First-principles data

- decomposition of *RuCl2(CO)3 to *RuCl2(CO)2 and *CO on CH3-modified Ru(0001) (CH3 coverage 3.9 nm⁻²), cell cross-section 1.02 nm^2: optB88-vdW//rev-vdW-DF2 (remark: the same calculation in rev-vdW-DF2 missed its lab check on clean surfaces' barriers; it may split as it lands) activation barrier from the adsorbed reactant 0.31 eV
- bond scission CH3OH(a) → CH2OH(a) + H(a) on Mo(321) with an ethylbenzene adlayer of 1.2 molecules/nm², 1.67 nm² cell, PhEt: ethylbenzene: RPBE//rev-vdW-DF2 activation barrier from the adsorbed reactant 0.83 eV, reverse activation barrier from the separately adsorbed products 1.42 eV
- the reaction C2H5* → CH3* + CH2* on Al-terminated D023-ZrAl3(110): RPBE//rev-vdW-DF2 activation barrier from the adsorbed reactant 1.83 eV
- cyclo[CH(O)CHCHCHCH]_ads → Cp_ads + O_ads on the (100) facet of Rh: optB88-vdW//rev-vdW-DF2 (remark: the same calculation in rev-vdW-DF2 missed its lab check) activation barrier from the adsorbed reactant 0.71 eV
- reaction Al(CH3)3* → Al(CH3)2* + CH3* on Al/Sc-terminated Al3Sc(111) precovered with 2.5 (MeCp) per nm², cell cross-section 2.03 nm^2: r²SCAN+rVV10//rev-vdW-DF2 (remark: the same calculation in rev-vdW-DF2 missed its lab check on clean surfaces' barriers; the surface itself rearranges; the layer rearranges into a higher form than its reference, and a lower one may exist; may include a further rebuilding of the surface) activation barrier from the adsorbed reactant 0.39 eV, reverse activation barrier from the separately adsorbed products 0.56 eV
- Ir(100): cyclo[C(CH2O)CHCHCHCH]* → cyclo[C(CH2)CHCHCHCH]* + O*: rev-vdW-DF2 (remark: this method missed its lab check; the barrier may be too low, as DFT didn't follow the whole path) activation barrier from the adsorbed reactant 0.87 eV
- reaction Ti(CH3)Cp2* → Ti(CH3)(Cp)* + (Cp)* on Si-terminated TiSi(210) (axes b < c < a): optB88-vdW//rev-vdW-DF2 (remark: the same calculation in rev-vdW-DF2 missed its lab check; the barrier may be too low, as DFT didn't follow the whole path) activation barrier from the adsorbed reactant 0.29 eV
- reaction Al(CH3CH(CH2)CH3)* → Al* + CH3CH(CH2)CH3* on Al/Cu-terminated η2-CuAl(001) (axes b < c < a): rev-vdW-DF2 (remark: this method missed its lab check; the barrier may be too low, as DFT didn't follow the whole path) activation barrier from the adsorbed reactant 0.42 eV
- reaction Hf(cyclo[CCHCHCHCH])Cl* → HfCl* + cyclo[CCHCHCHCH]* on Hf/N-terminated HfN(100): rev-vdW-DF2 (remark: this method missed its lab check; the saddle is mainly another motion than the bond's breaking) activation barrier from the adsorbed reactant 2.29 eV
- reaction IrCl(CO)3* → IrCl(CO)2* + CO* on Si-terminated IrSi(011) (axes b < a < c) precovered with 10.2 H per nm², cell cross-section 1.57 nm^2: rev-vdW-DF2 (remark: this method missed its lab check on clean surfaces' barriers; the layer rearranges into a higher form than its reference, and a lower one may exist) activation barrier from the adsorbed reactant 0.02 eV, energy of the transition state relative to the gas-phase reactant -2.11 eV, energy of the transition state less that on the clean surface, both relative to the gas 0.80 eV
- the reaction AlCl* → Al* + Cl* on Al-terminated NiAl(100): optB88-vdW//rev-vdW-DF2 (remark: the same calculation in rev-vdW-DF2 missed its lab check) activation barrier from the adsorbed reactant 0.50 eV, energy of the transition state relative to the gas-phase reactant -2.13 eV
- reaction Al(EtCp)(CH3)* → Al(EtCp)* + CH3* on Al-terminated Ni2Al3(10-11): optB88-vdW//rev-vdW-DF2 (remark: the same calculation in rev-vdW-DF2 missed its lab check; an adsorbate's ring lies on the surface, and has nearly left its metal; the barrier may be too low, as DFT didn't follow the whole path) activation barrier from the adsorbed reactant 0.40 eV
- surface dissociation step CHC* + * → C2* + H* on Al/Ru-terminated RuAl(110): optB88-vdW//rev-vdW-DF2 (remark: the same calculation in rev-vdW-DF2 missed its lab check) activation barrier from the adsorbed reactant 1.24 eV
- reaction Si3H8* → SiH3SiHSiH3* + H* on Si-terminated C54-TiSi2(111) precovered with 3.9 (Cp) per nm², cell cross-section 1.82 nm^2: optB88-vdW//rev-vdW-DF2 (remark: the same calculation in rev-vdW-DF2 missed its lab check on clean surfaces' barriers; it may split as it lands; the layer has a lower arrangement that the search missed; the surface itself rearranges; the layer rearranges into a higher form than its reference, and a lower one may exist; the barrier may be too low, as DFT didn't follow the whole path) activation barrier from the adsorbed reactant 2.11 eV
- reaction CoCp(CO)2* → Co(CO)2* + (Cp)* on Si-terminated CoSi2(111) precovered with 16.1 Si per nm², cell cross-section 1.49 nm^2: optB88-vdW//rev-vdW-DF2 (remark: the same calculation in rev-vdW-DF2 missed its lab check on clean surfaces' barriers; DFT didn't follow the whole path) activation barrier from the adsorbed reactant 0.36 eV, energy of the transition state relative to the gas-phase reactant -0.60 eV
- SiH3Cl* → SiH3* + Cl* over Si-terminated Mo3Si(110) in the presence of 3.0 CO per nm², cell cross-section 1.35 nm^2: rev-vdW-DF2 (remark: this method missed its lab check on clean surfaces' barriers) activation barrier from the adsorbed reactant 0.23 eV, reverse activation barrier from the separately adsorbed products 0.22 eV, energy of the transition state relative to the gas-phase reactant -1.29 eV, energy of the transition state less that on the clean surface, both relative to the gas 0.07 eV
- reaction Mo((CH3)3CN)2(N(CH3)2)2* → Mo((CH3)3CN)2(N(CH3)2)* + N(CH3)2* on Si-terminated tetragonal MoSi2(112) precovered with 1.8 (CH3)3CN per nm², cell cross-section 1.65 nm^2: r²SCAN+rVV10//rev-vdW-DF2 (remark: the same calculation in rev-vdW-DF2 missed its lab check on clean surfaces' barriers; the surface itself rearranges; the barrier may be far too high, as the path may not begin at the reactant's lowest pose; the layer rearranges into a higher form than its reference, and a lower one may exist) activation barrier from the adsorbed reactant 1.05 eV
- the reaction Al(N(CH3)2)3* → Al(N(CH3)2)2* + N(CH3)2* on Al-terminated θ-CuAl2(001) precovered with 2.2 acac per nm², 1.83 nm² cell, acac: acetylacetonate: optB88-vdW//rev-vdW-DF2 (remark: the same calculation in rev-vdW-DF2 missed its lab check on clean surfaces' barriers; the surface itself rearranges; the layer rearranges into a higher form than its reference, and a lower one may exist; the layer has a lower arrangement that the search missed) activation barrier from the adsorbed reactant 1.69 eV